Computed values

V6IrGe (Pm-3) | r2SCAN | elongation of the equilibrium shape: 1 | flatness of the equilibrium shape: 1 | share of the equilibrium shape on its main form of face: 33.5 % | mean surface energy of the equilibrium shape: 2.73 J/m² | formation energy of a 5 nm particle: -0.170 eV per atom | sphericity of the equilibrium shape: 0.97
Ge16 Mn1 O56 Y15 (Cm) | r2SCAN | density: 5.92 g/cm³ | energy above competing phases: 6 meV/atom | cohesive energy: 6.04 eV/atom
Nb2 O7 Ra2 (Cmcm), (010) facet | r2SCAN | surface energy: 0.27 J/m2
orthorhombic molybdenum monoboride, (111) facet | the study of adsorption in HSE06+D4 (starting from r2SCAN's structures) | adsorption energy of CO by HSE06+D4: -1.67 eV
Al1 Cu2 Ga1 Se4 (I-4) | r2SCAN | density: 5.16 g/cm³ | energy above competing phases: 1 meV/atom | cohesive energy: 3.70 eV/atom
Ba2 Hf1 S4 (I4/mmm) | DD-r2SCANH with spin-orbit coupling | calculated band gap: 2.05 eV
Ge1 S3 Si1 (P21/c) | r2SCAN+rVV10 | formation energy: -0.55 eV/atom
Li2 O16 Si5 Zn5 (P1), (01-2) facet | r2SCAN+U (remark: may be polar) | surface energy: 1.07 J/m2
C2 Hf1 Zr3 (R-3m) | r2SCAN | shear modulus: 75 GPa | Young's modulus: 191 GPa
chalcopyrite BeSiP2 | DD-RSH-CAM | calculated band gap: 1.93 eV
Ca2 O8 Pt3 (R-3m) | DD-r2SCANH with spin-orbit coupling | calculated band gap: 3.41 eV
Cs1 H3 Sr1 (Pm-3m), (210) facet | r2SCAN+rVV10 | surface energy: 0.48 J/m2
Ge4 Sc5 (Pnma), (010) facet | r2SCAN+rVV10 | surface energy: 1.39 J/m2
SrGe2O5 (Cmce) | HSE06 with spin-orbit coupling where it matters, at 300 K | density-of-states mass of the electrons in HSE06: 0.32 mₑ
Cd4 Cu8 Os1 Se8 Sn3 Te8 (Imm2) | r2SCAN+rVV10 | bulk modulus: 59 GPa
LaSc17Ir6O36 (P1) | r2SCANh | calculated band gap: 3.44 eV
Ag2Zn(CO3)2 (R-3), (0001) surface | r2SCAN | surface energy: 0.38 J/m2
Co3 Ga2 Mn3 (R3m), (0001) facet | r2SCAN | adsorption energy of F by r2SCAN: -1.534 eV
Al1 Cu1 Hg2 Te4 (I-4) | r2SCAN+rVV10 | volume: 30.6 Å³/atom
Mg1 P2 Sn1 (I-42d) | DD-RSH-CAM with spin-orbit coupling | calculated excess of the least direct gap over the band gap by DD-RSH-CAM: 0.00 eV
Al5 C3 N1 (P63/mmc), Sb_i center | r2SCAN, against HSE06's band edges | defect's donor level, below the conduction-band bottom: 0.64 eV | defect's deepest level, from the nearer band edge: 1.10 eV
Ir1 Si1 Sr2 (Pnma), (100) facet | the study of adsorption in HSE06 (starting from r2SCAN's structures) | adsorption energy of H by HSE06: -0.68 eV | adsorption energy of CO by HSE06: -2.353 eV | adsorption energy of H less that of CO by HSE06: 1.67 eV
FeVO4 (Cmcm), neutral V vacancy, V-rich | r2SCAN+U | formation energy: 10.81 eV
Li2 Nb4 O11 (C2/c) | r2SCANh | calculated least direct gap: 4.21 eV | calculated band gap with spin-orbit coupling: 3.94 eV | density: 4.58 g/cm³ | energy above competing phases: 47 meV/atom